Simulation summary

[PBE0-D3(BJ)/SMD//B3LYP-D4] Si–O bond cleavage in Si(GeH3)3-OH (a cluster model of SiGe) by F⁻ in aqueous solution, 3 added explicit waters, c(etchant) = 1 mol/L, along the associative path (remark: this method missed its lab check; the change with temperature is unreliable): log10 of the Eyring rate per bond in s⁻¹ (80 °C, 1 mol/L of etchant) = -1.9
[GGA-PBEsol] β-Si3N4(0001) with 6.0 NH2/nm² and 6.0 NH/nm², band of the Mo-N stretch of N bonded to Mo and Si (mixed with the Si-N stretch of N bonded to Mo and Si; twist of NH2 bonded to two Si; one mode per cell) at the reacting site before the step N-MoF5* + NH3 → N-MoF4(NH2)* + HF (earlier: MoF6 binds at N-H and loses F as HF; one surface proton had also moved), 1.5 nm² supercell (remark: such values missed their lab check in r2SCAN+rVV10): harmonic wavenumber = 1071 cm-1
[RPBE on rescaled r2SCAN geometries] intermetallic IrAl in Pm-3m, Ar bound to the Al vacancy, Ar coordinated by 8 Ir and 6 Al, vacancy formation energy included, Ar referenced to Ar gas and removed Al to elemental Al (remark: not checked against measurements; the real crystal is probably full of vacancies, unlike this ideal one): solution energy (without zero-point energy) = 8.58 eV, solution energy (with zero-point energy from r2SCAN) = 8.63 eV
[r2SCAN with semicore states] amorphous 1:4:1 indium-gallium-zinc oxide, without defects (remark: such values missed their lab check; a learned potential made the glass): mean size of the quadrupole coupling C_Q of ⁶⁷Zn (highest of 8 quenched samples) = 27.4 MHz, scatter (1σ) of the mean size of the quadrupole coupling C_Q of ⁶⁷Zn (over 8 quenched samples) = 2.2 MHz, mean size of the quadrupole coupling C_Q of ⁷¹Ga (mean over 8 quenched samples) = 17.6 MHz, mean size of the quadrupole coupling C_Q of ⁷¹Ga (lowest of 8 quenched samples) = 17.2 MHz, mean size of the quadrupole coupling C_Q of ⁷¹Ga (highest of 8 quenched samples) = 18.7 MHz, scatter (1σ) of the mean size of the quadrupole coupling C_Q of ⁷¹Ga (over 8 quenched samples) = 0.5 MHz
[collision-limit rate theory on PW6B95-D3(BJ)//ωB97X-D3(BJ)] Ga(CH3O)F2 + CH3OH → Ga(CH3O)2F + HF (gas-phase protonolysis) (remark: the same calculation in ωB97M-V missed its lab check on rates; no saddle was found, and the real rate may be far lower): log10 of an upper bound on the rate constant in cm³ molecule⁻¹ s⁻¹ (100 °C, high-pressure limit) = -14.0, log10 of an upper bound on the rate constant in cm³ molecule⁻¹ s⁻¹ (200 °C, high-pressure limit) = -13.3, log10 of an upper bound on the rate constant in cm³ molecule⁻¹ s⁻¹ (300 °C, high-pressure limit) = -12.8, log10 of an upper bound on the rate constant in cm³ molecule⁻¹ s⁻¹ (400 °C, high-pressure limit) = -12.5
[r2SCAN + Landauer transport] Σ7(321)[-111] symmetric tilt GB of CsCl-type RuAl with Co replacing Ru, solute coverage of 3.0 nm⁻² (remark: this method missed its lab check on pure metals' clean boundaries; the functionals differ widely on the added resistance; what a magnetic solute adds depends strongly on the functional; the functionals differ on the solute's moment; may not be converged): specific resistance of one spin channel alone (spin up) = 2.00 fΩ m², specific resistance of one spin channel alone (spin down) = 2.10 fΩ m²
[r2SCAN+rVV10 on rev-vdW-DF2 geometries] unmodified silver (111), ordered monolayer of the amine C4H11N (R-NH2 → RNH2*, R = butyl), 5.56 molecules/nm², 2 per cell (remark: not checked against measurements): work function of the uncoated surface = 4.53 eV
[HSE06 ΔSCF on r2SCAN+rVV10 geometries] bare a-Al2O3, surface Al atom (bonded to 5 O, and to F of the adsorbate; 0.9 Å below the adsorbate-free surface's top heavy atom) beside intact adsorbed WF6, coverage 0.90 × 10¹⁴ cm⁻² (remark: its lab check passed, but had no case like this; one small patch, and a learned potential made the glass; partly dissociated, with a bond stretched by over 18%; at best metastable, as a reacted form is lower): core-level Al 2p3/2 binding-energy shift (relative to the substrate's own line) = 0.36 eV
[r2SCAN+rVV10] (0001) face of hexagonal-phase La2O3 after hydroxylation, with OH at an areal density of 10.0 nm⁻², Hf atom (in C7H11HfN; bonded to N and 5 C, and to 2 O of the surface) of the adsorbed product of the step O-H* + O-Hf(C5H5)(NMe2)2* → (O)2Hf(C5H5)(NMe2)* + HNMe2 (earlier: HfCp(NMe2)3 binds at O-H and loses NMe2 as HNMe2), coverage 0.83 × 10¹⁴ cm⁻² (remark: one of several forms of this termination; the surface is metastable, as it has a lower form; the product may have lower forms): bond length Hf-N = 2.12 Å, shortest bond length Hf-C = 2.55 Å, longest bond length Hf-C = 2.62 Å, shortest bond length Hf-O (to the surface) = 1.90 Å, longest bond length Hf-O (to the surface) = 1.93 Å, height above the adsorbate-free surface's top heavy atom = 1.2 Å
[r²SCAN] intermetallic RuTi in Pm-3m, cleavage fracture on (100) planes, cleaved between atomic layers 1.53 Å apart, one surface Ti-terminated and the other Ru-terminated: density of broken bonds = 63.8 per nm², longitudinal elastic stiffness along the plane's normal = 455 GPa
[HSE] rutile GeO2 in P42/mnm, (N(O) + As(Ge)) complex, charge +1, spin 1/2, about Cs symmetry, nucleus: O with 1 As at 1.86 Å and 2 Ge at 1.93 Å, 2.63 Å from the atom with the most spin, mean of 2 alike: net p spin on the atom (in its PAW sphere) = 0.019 electrons
[rev-vdW-DF2] reaction MoCp(CO)2(NO)* → Mo(CO)2(NO)* + (Cp)* on Mo(110) precovered with 6.8 O per nm², 1.75 nm² surface supercell (remark: this method missed its lab check on clean surfaces' barriers; an adsorbed state may be short-lived; DFT didn't follow the whole path; the saddle is mainly another motion than the bond's breaking): activation barrier from the adsorbed reactant = 3.46 eV
[PBEsol ΔSCF on r2SCAN+rVV10 geometries] pristine (-111) facet of m-ZrO2, O atom (bonded to H and C, and to Zr of the surface; donating an H bond to O) of intact adsorbed EtCOOH, coverage 0.75 × 10¹⁴ cm⁻² (remark: its lab check passed, but had no case like this; at best metastable, as a reacted form is lower; a bond of the surface opens): core-level O 1s binding energy (from the vacuum level of the adsorbate-free surface, calibrated to one measured line) = 537.62 eV, core-level O 1s binding-energy shift (relative to the substrate's own line) = 2.28 eV
[r2SCAN ΔSCF on HSE06 geometries] amorphous ZrO2 film on amorphous Al2O3, Zr atom (bonded to 6 O at 2.06 to 2.33 Å and 1 Al at 3.19 Å; 2.3 Å from the defect's centre; 0.6 Å into the amorphous ZrO2 from the interface) at an O vacancy (charge 0; 0.9 Å into the amorphous Al2O3 from the interface) in a stack (remark: atoms' shifts narrowly missed their lab check; one small model of the interface; includes a wider rearrangement of the stack): core-level Zr 3d binding-energy shift (relative to the same atom without the defect) = -0.70 eV
[HSE06 on r2SCAN geometries] non-crystalline In-Zn oxide of metal composition In:Zn = 2:1, O atom (bonded to 4 Zn; 3.02 Å from the defect) at two interstitial H from a split H2 (charge 0; as one H on metal and a hydroxyl; the metals nearest to either H are Zn at 1.6 Å, Zn at 1.7 Å, In at 2.6 Å, Zn at 2.6 Å and In at 2.6 Å) (remark: such values missed their lab check; a learned potential made the glass): quadrupole coupling C_Q of ¹⁷O = 1.14 MHz
[r2SCAN molecular dynamics] ordered In0.5Ga0.5As, PKA on the Ga sublattice, ZB with CuAu ordering, 4 As nearest neighbours, 144-atom cell, 0 K, PKA direction [0.32 -1 -0.62], 23° off the nearest-neighbour bond, straight-line miss distance 1.0 Å at the As atom 2.3 Å ahead, single run at 24.8 eV: closest Ga-In approach in the cell = 2.09 Å, closest In-In approach in the cell = 2.33 Å